Simulation summary

## Cu2MgSiSeS3 (space group Cm)
DFT-HSE06 results
calculated direct gap Eg^dir: 2.68 eV
bandgap calculated with spin–orbit coupling (SOC): 2.67 eV
crystallographic density Dx: 3.74 g cm⁻³
energy relative to the most stable decomposition products: 7 meV atom⁻¹

## D023 HfAl3
the bands' velocities (r2SCAN, with PBEsol's spin-orbit correction) results
unscreened free-carrier plasma energy (r2SCAN meta-GGA, any SOC correction included): 4.59 eV

## Ba4La4AlTi7O21N3 (103) surface (space group P1)
DFT-r2SCAN results
γ_surf: 1.17 J m-2

## KBa3Mn6Ga2As8 (space group P-3m1)
DFT-r2SCAN results
maximum on-site magnetic moment: 4.06 Bohr magnetons
volume magnetization μ0M: 0.00 T
absolute DOS spin polarization at EF: 0.00 %
FM stabilisation energy against the most favourable competing order: -207 meV per magnetic atom

## GeSiO4 (space group I-4)
PBE0 results
Eg (PBE0): 7.57 eV

## Sc2InP (space group P63/mmc)
DFT-r2SCAN results
enthalpy of formation: -1.06 eV/atom

## YMnCo4 (space group P63mc), (21-30) surface
DFT-r2SCAN results
γ_surf: 1.84 J m-2

## AgAlGeSe4 (space group I-4)
DFT-r2SCAN results
magnetization M: 0.00 μB per atom